r²SCAN predicts that a substitutional Fe impurity at the Ga site (site 3 of 3) in monoclinic Ga₃Al₄N₇ in Cm (site fraction 1/6) has a net spin magnetization integrated over the cell of 5 Bohr magnetons and a max. atomic spin moment m_s of 3.717 Bohr magnetons.
PBEsol predicts that a substitutional Ce impurity at the Nb site (site 2 of 2) in triclinic BiNbO₄ in P1̄ (site fraction 1/4) (remark: doubtful) has a net spin magnetization integrated over the cell of 0.859 Bohr magnetons and a max. atomic spin moment m_s of 0.126 Bohr magnetons.